First-principles data

Compound	Symmetry	Case	Theory	Electron affinity χ [eV]
Cs2CaCl2I2	I4/mmm	(100) slab, 5.4 Å film	PBEsol+D3(BJ)	0.8